DFT results

With DFT-PBEsol, we obtain for the point defect Er_{Cr} in C40 CrSi2 (1/9 substitution) a cell length a of 4.477 Å, a c-axis length of 6.343 Å, a doped-site bond distance d_avg, averaged over the 10 nearest neighbours of 2.622 Å and a volumetric strain based on volume per atom of 5.442 %.
With DFT-r2SCAN, we obtain for Ba3Mg4La (space group P4/mmm) a cell length a of 4.261 Å, a c-axis length of 17.16 Å, a density of 3.455 g cm⁻³, a mean NN distance of 3.643 Å and a shortest interatomic distance of 3.447 Å.
With r²SCAN+D3(BJ), we obtain for the point defect Zn_{Ga} (site 3 of 6) in Ga6TeSe2S3 (space group P3m1) (1/18 substitution) a cell length a of 3.728 Å, a c-axis length of 23.53 Å, a doped-site bond distance d_avg, averaged over the 4 nearest neighbours of 2.379 Å and a volumetric strain based on volume per atom of -1.126 %.
With DFT-r2SCAN, we obtain for the point defect Se_{As} (site 2 of 2) in Ga5P3As2 (space group Cm) (1/6 substitution) a cell length a of 13.01 Å, a unit-cell parameter b of 3.924 Å, a c-axis length of 9.592 Å, a doped-site bond distance d_avg, averaged over the 4 nearest neighbours of 2.546 Å and a volumetric strain based on volume per atom of 0.817 %.
Calculations on AgInSe2 (space group R3m) with DFT-r2SCAN yield a cell length a of 4.336 Å, a c-axis length of 20.88 Å, a density of 5.580 g cm⁻³, a mean NN distance of 2.581 Å and a shortest interatomic distance of 2.516 Å. In experiments on AgInSe2 (chalcopyrite, I-42d), the density is 5.81 g/cm³ (X-ray).
Calculations on the point defect Al_{Ti} in NiAs-type TiSe (space group P63/mmc) (1/18 substitution) with DFT-r2SCAN (remark: doubtful: the cells may differ in a second way, such as a distortion that only some of them made, so their differences needn't come from the stated change) yield a cell length a of 3.491 Å, a c-axis length of 6.614 Å, a doped-site bond distance d_avg, averaged over the 6 nearest neighbours of 2.565 Å and a volumetric strain based on volume per atom of 1.737 %.
With r²SCAN+rVV10, we obtain for the point defect Y_{W} in 2H-WTe2 (1/8 substitution) a cell length a of 3.602 Å, a c-axis length of 14.21 Å, a doped-site bond distance d_avg, averaged over the 6 nearest neighbours of 2.918 Å and a volumetric strain based on volume per atom of 3.637 %.
Calculations on the point defect Y_{Sc} (6-fold site) in Sc4ZnN3 (space group P63/mmc) (x_Y = 12.5%) with DFT-r2SCAN yield a cell length a of 3.227 Å, a c-axis length of 24.91 Å, a doped-site bond distance d_avg, averaged over the 6 nearest neighbours of 2.395 Å and a volumetric strain based on volume per atom of 3.393 %.
Calculations on the point defect O_{N} (site 6 of 8) in Ta3Nb5N8 (space group P3m1) (x_O = 4.17%) with DFT-r2SCAN yield a cell length a of 2.947 Å, a c-axis length of 23.09 Å, a doped-site bond distance d_avg, averaged over the 6 nearest neighbours of 2.259 Å and a volumetric strain based on volume per atom of 0.086 %.
With DFT-r2SCAN, we obtain for ScZrRuIn (space group P4mm) a cell length a of 3.246 Å, a c-axis length of 7.399 Å, a density of 7.499 g cm⁻³, a mean NN distance of 2.862 Å and a shortest interatomic distance of 2.766 Å.
Calculations on the point defect Ru_{Ti} in L12 TiPt3 (1/8 substitution) with DFT-r2SCAN yield a cell length a of 3.923 Å, a doped-site bond distance d_avg, averaged over the 12 nearest neighbours of 2.800 Å and a volumetric strain based on volume per atom of 0.188 %.
Calculations on the point defect Y_{Ag} in stannite Ag2ZnSnS4 (1/8 substitution) with DFT-PBEsol yield a cell length a of 5.564 Å, a c-axis length of 11.87 Å, a doped-site bond distance d_avg, averaged over the 4 nearest neighbours of 2.602 Å and a volumetric strain based on volume per atom of 3.211 %.